Simulation summary

Task: estimate the r2SCAN result for an N vacancy in a stack of amorphous Al₂O₃ sandwiched between TaN(001) electrodes (electrode side of interface 1, 4.4 Å from the interface, 6 Ta neighbours, 8.0×10¹³ /cm²) (remark: one site in one model; includes a wider rearrangement of the stack; not checked against measurements).
Answer: E_f at the electrode's EF (N₂ molecule reference) 0.53 eV

Q: What does transition-state theory on r2SCAN+rVV10 give for the reaction EtOH → OEt* + H* (by O-H scission, opening one of the surface's Si-N bonds; EtOH = ethanol) on β-Si₃N₄(0001) with 6.0 OH/nm² and 6.0 NH/nm² (supercell area 1.50 nm², p_gas = 10 Pa) (remark: this method missed its lab check on sticking probabilities; the product can fall back, so it assumes a further step that takes 1 s; the slab has a lower form; with estimated vibrations)?
A: The log10 of the net rate per site in s⁻¹ at 150 °C, ignoring competing reactions is -18.0, the log10 of the net rate per site in s⁻¹ at 250 °C, ignoring competing reactions is -16.1, the log10 of the net rate per site in s⁻¹ at 350 °C, ignoring competing reactions is -15.6 and the log10 of the net rate per site in s⁻¹ at 450 °C, ignoring competing reactions is -15.3.

Task: estimate the r2SCAN + a Boltzmann size-effect model result for D022 Al₃Nb in I4/mmm, no. 139 (J ∥ [100] on (001), single crystal, diffuse surfaces with p = 0, Strukturbericht D0_22) (remark: not checked against measurements; its bulk resistivity comes from a calculation that missed its lab check).
Answer: electrical resistivity as a 5 nm thin film at 295 K 70.2 μΩ-cm, electrical resistivity as a 10 nm thin film at 295 K 49.8 μΩ-cm and electrical resistivity as a 20 nm thin film at 295 K 38.4 μΩ-cm

Task: estimate the rev-vdW-DF2 result for untwisted bilayer WSe₂ with stacking sequence AbA-AbA (biaxial strain of -1%, stacking sequence read from the bottom up, capital letters denote anions) (remark: not checked against measurements; sensitive to the choice of valence shells).
Answer: ΔE relative to AbA BcB stacking 70.23 meV per unit cell and vdW gap d_vdW (atomic plane to atomic plane) 3.794 Å

Q: What does r2SCAN with HSE06 band edges give for a substitutional tungsten impurity in Si (chemical potentials referenced to the elemental phases) (remark: not checked against measurements)?
A: The midgap formation energy is 3.60 eV and the favoured charge state with the Fermi energy at the middle of the band gap is 0.00 e.

Task: estimate the B3LYP-D4/C-PCM with no outer waters result for [In(C₂H₂O₂S)(H₂O)₄]⁺ in aqueous solution (distorted octahedral, singlet, ligand bound by 1 carboxyl O and 1 thiol S; ligand, in any protonation state: thioglycolate).
Answer: O–H distance for the bond involving the most positive hydrogen atom 0.973 Å, zero-point vibrational energy (ZPVE) 367.7 kJ/mol and coordination number of In 6

Task: estimate the r2SCAN result for an interstitial hydrogen atom in zinc-blende Si₀.₅Ge₀.₅ (atomically ordered alloy, net magnetization 0 μB/cell (q = +1), 1 μB/cell (q = 0), metastable structure at q = 0) (remark: one charge is never the lowest (negative U); this method missed its lab check).
Answer: (0/1+) defect level above the top of the valence band 0.57 eV and (0/1+) defect level below the bottom of the conduction band 0.21 eV

Q: What does HSE06 on r2SCAN geometries give for an O atom (bonded to 1 Ga and 3 Zn; to 1 Ga and 2 Zn without the defect; 2.63 Å from the defect) at interstitial H (charge -1; as H on metal; nearest metals Zn at 1.6 Å, Zn at 1.7 Å, Ga at 2.3 Å, Zn at 2.8 Å and In at 3.1 Å) in amorphous multicomponent oxide with In, Ga and Zn cations in a mole ratio of 1:3:6 (remark: such values missed their lab check; a learned potential made the glass; usually not the lowest form at this charge)?
A: The electric quadrupole coupling constant C_Q of the O-17 nucleus is 4.51 MHz.